First-principles data

When sphalerite zinc telluride is calculated with DFT-r2SCAN, the E − E(P63mc, form 1) is -2.79 meV per atom.
We ran MS2 on 4H-ZnSe (space group P63mc) (started as P63mc (form 2)) (remark: doubtful: it includes the strain energy of another functional's geometry) and found that its E − E(P63mc, form 1) is 0.840 meV per atom.